{"compound": "(101) surface of α-cristobalite SiO2 with 4.9 Cl/nm²", "system": "etch step (*O)3SiCl + H2O(g) → (*O)3Si(OH) + HCl(g) (H2O replacing Cl), periodic surface cell, 1.63 nm² in area", "method": "r2SCAN+rVV10", "TS Bader partial charge on the reacting Si atom [e]": 3.33, "TS Bader partial charge on the reacting Cl atom [e]": -0.70, "TS Bader partial charge on the reacting O atom [e]": -1.39, "TS Bader partial charge on the reacting H atom [e]": 0.64}